When BeHgTe2 [Pmc21, no. 26] (calculated at 300 K) is calculated with r2SCAN+rVV10, the median free path (heat carriers) is 49 nm, the median speed (heat carriers) is 1.6 km/s and the median lifetime (heat carriers) is 30 ps.
When BeZnS2 [Cm, no. 8] is calculated with DFT-r2SCAN (remark: signs depend on the cell's orientation), the Pockels coefficient (r11) is -0.84 pm/V, the Pockels coefficient (r42) is 0.65 pm/V, the Pockels coefficient (r31) is 0.52 pm/V, the Pockels coefficient (r33) is -0.51 pm/V, the Pockels coefficient (r23) is 0.49 pm/V and the Pockels coefficient (r53) is 0.47 pm/V.
When ilmenite-type MnCoO3 (calculated at 600 K) is calculated with r2SCAN+U, the lattice thermal conductivity within one 100 nm grain (a) is 6.2 W/(m K), the lattice thermal conductivity within one 100 nm grain (b) is 6.2 W/(m K) and the lattice thermal conductivity within one 100 nm grain (c) is 4.7 W/(m K).
We ran DFT-r2SCAN on AlGaCu2S4 [I-4, no. 82] and found that its largest longitudinal e is 0.14 C/m², its largest longitudinal d is 1.3 pC/N, its largest shear d is 2.3 pC/N, its size of hydrostatic d is 0.0 pC/N, its largest longitudinal g is 16.7 mV m/N and its largest thickness coupling k2 is 0.2 %.
We ran r2SCAN + SOC on PdBaF4 [I4/mcm, no. 140] (remark: The undoped crystal's own electrons and holes change the coefficient by 10 μV/K or more up to 10¹⁸ per cm³ at 900 K, and the second set's often at heavier doping and lower temperature too. Those values hang on the gap, and on giving electrons and holes the same relaxation time. r2SCAN usually makes a gap too narrow. HSE06 gives these bands a gap of 3.75 eV; The holes are so heavy that they may hop rather than move in bands, which the calculation assumes) and found that its undoped Seebeck coefficient (a, 900 K) is -786 μV/K and its undoped Seebeck coefficient (c, 900 K) is -1065 μV/K.
When gamma-ZrP (Zr(H2PO4)(PO4)·2H2O) is calculated with r2SCAN and r2SCAN+rVV10 (remark: signs depend on the cell's orientation), the electrons' part of the Pockels coefficient (r43) is 0.01 pm/V, the electrons' part of the Pockels coefficient (r22) is -0.28 pm/V, the electrons' part of the Pockels coefficient (r52) is -0.03 pm/V, the electrons' part of the Pockels coefficient (r32) is 0.01 pm/V, the electrons' part of the Pockels coefficient (r12) is 0.10 pm/V and the electrons' part of the Pockels coefficient (r61) is 0.11 pm/V.
We ran r2SCAN + SOC on electron transport in hexagonal GaYO3 [P63cm, no. 185] and found that its Seebeck coefficient at 600 K (doping 1e+18 per cm³) is -466 μV/K, its Seebeck coefficient at 600 K (doping 1e+19 per cm³) is -272 μV/K and its Seebeck coefficient at 600 K (doping 1e+20 per cm³) is -110 μV/K.
When electron transport in BiInPd2Zr2 [I-42d, no. 122] is calculated with r2SCAN + SOC (remark: The undoped crystal's own electrons and holes change the coefficient by 10 μV/K or more up to 10¹⁹ per cm³ at 600 K and up to 10²⁰ at 900 K, and the second set's often at heavier doping and lower temperature too. Those values hang on the gap, and on giving electrons and holes the same relaxation time. HSE06 gives these bands a gap of 0.56 eV), the Seebeck coefficient at 300 K (doping 1e+18 per cm³) is -568 μV/K, the Seebeck coefficient at 300 K (doping 1e+19 per cm³) is -371 μV/K, the Seebeck coefficient at 300 K (doping 1e+20 per cm³) is -181 μV/K and the Seebeck coefficient at 300 K (doping 1e+21 per cm³) is -44 μV/K.
We ran DFT-r2SCAN on CuGaSe2 (copper gallium diselenide) [P3m1, no. 156] (calculated at 300 K) (remark: metallic, and in good metals electrons carry most of the heat; the lattice part leaves out scattering by electrons, so may be too high) and found that its lattice thermal conductivity within one 100 nm grain (a) is 3.2 W/(m K), its lattice thermal conductivity within one 100 nm grain (b) is 3.2 W/(m K) and its lattice thermal conductivity within one 100 nm grain (c) is 1.9 W/(m K).
We ran DFT-r2SCAN on Ag2PbO2 [C2/c] and found that its isochoric specific heat at 298 K is 0.242 J/(g K).
When La5Si3O [I4/mcm, no. 140] is calculated with DFT-r2SCAN, the percent change of axes for 1 percent of volume (a) is 0.35 and the percent change of axes for 1 percent of volume (c) is 0.29.
When electron transport in Sr3Si2B6O16 [P-1, no. 2] is calculated with r2SCAN + SOC, the highest power factor over relaxation time (300 K) is 3.0 ×10¹⁰ W/(m K² s), the highest power factor over relaxation time (600 K) is 8.6 ×10¹⁰ W/(m K² s) and the highest power factor over relaxation time (900 K) is 15 ×10¹⁰ W/(m K² s).